Calculated properties

HSE06 predicts that a random substitutional alloy of W<sub>x</sub>Mo<sub>1−x</sub>S<sub>2</sub> (x = 0.738) (P6<sub>3</sub>/mmc, hexagonal) has a band gap from the valence band maximum to the conduction band edge at K of 1.61 eV.
HSE06 gives a random substitutional alloy of ScNb<sub>x</sub>Ta<sub>1−x</sub>O<sub>4</sub> (x = 0.75) (P2/c, monoclinic) an E<sub>c</sub>(k) − E<sub>VBM</sub> at zone-boundary k = (0.5, 0, 0) of 5.57 eV.
HSE06 predicts that a random substitutional alloy of SnS<sub>1−x</sub>Se<sub>x</sub> (x = 0.1) (Pnma, orthorhombic) has an E<sub>g</sub> to the CB edge at Γ of 1.47 eV and a conduction band edge near k = (0, 0.49, 0.12) relative to the VBM of 1.50 eV.
HSE06 gives a random substitutional alloy of LiNb<sub>x</sub>Ta<sub>1−x</sub>O<sub>3</sub> (x = 0.5) (R3c, rhombohedral) a conduction band edge near k = (0.23, 0.38, 1) relative to the VBM of 5.16 eV, an E<sub>c</sub>(k) − E<sub>VBM</sub> at zone-boundary k = (0, 0.5, 1) of 5.17 eV, a conduction band edge near k = (0, 0.12, 0.01) relative to the VBM of 5.17 eV, a conduction band edge near k = (0.26, 0.27, 0.64) relative to the VBM of 5.21 eV and a conduction band edge near k = (0.23, 0.13, 0.13) relative to the VBM of 5.29 eV.
HSE06 predicts that a random substitutional alloy of Ge<sub>x</sub>Zn<sub>1−x</sub>Se (x = 0.75) (Pnma, orthorhombic) has an E<sub>g</sub> to the CB edge at Γ of 2.05 eV and a conduction band edge near k = (0, 0.31, 0.23) relative to the VBM of 2.13 eV.
HSE06 gives a random alloy of LaV0.75As0.25O4 (P21/c) a conduction band edge near k = (0.33, 0.11, 0.2) relative to the VBM of 5.36 eV and an E<sub>g</sub> to the CB edge at Γ of 5.39 eV.
HSE06 gives a random alloy of Mg0.857Zn0.143V2O6 (C2/m) an E<sub>c</sub>(k) − E<sub>VBM</sub> at zone-boundary k = (0.5, 0.5, 0) of 4.14 eV, a conduction band edge near k = (0.47, 0.36, 0.34) relative to the VBM of 4.15 eV, an E<sub>c</sub>(k) − E<sub>VBM</sub> at zone-boundary k = (0, 0, 0.5) of 4.25 eV and a conduction band edge near k = (0.83, 0, −0.24) relative to the VBM of 4.44 eV.
HSE06 gives a random alloy of Cu2ZnSi0.5Ge0.5S4 (Pmn21) a conduction band edge near k = (0, 0, 0.4) relative to the VBM of 2.42 eV and a conduction band edge near k = (0, 0.5, 0.34) relative to the VBM of 2.47 eV.
HSE06 gives a random alloy of Ge0.867Mg0.133Te (R3m) an E<sub>c</sub>(k) − E<sub>VBM</sub> at zone-boundary k = (0, 0, 1.5) of 1.28 eV and a conduction band edge near k = (0.37, 0, 0.44) relative to the VBM of 1.29 eV.
HSE06 predicts that a random substitutional alloy of Y<sub>x</sub>Bi<sub>1−x</sub>VO<sub>4</sub> (x = 0.375) (I4<sub>1</sub>/amd, tetragonal) has an E<sub>g</sub> to the CB edge at Γ of 4.22 eV and a conduction band edge near k = (0, 0, 0.19) relative to the VBM of 4.31 eV.
HSE06 gives a random substitutional alloy of Ba<sub>3</sub>V<sub>1.5</sub>Nb<sub>0.5</sub>O<sub>8</sub> (R-3m, rhombohedral) a conduction band edge near k = (0.42, 0, 0.93) relative to the VBM of 5.50 eV, an E<sub>g</sub> to the CB edge at Γ of 5.67 eV and an E<sub>c</sub>(k) − E<sub>VBM</sub> at zone-boundary k = (0, 0.5, 1) of 5.68 eV.
HSE06 predicts that a random alloy of Cd0.107Mg0.893SiAs2 (I-42d) has a conduction band edge near k = (0.13, 0, 1) relative to the VBM of 2.09 eV.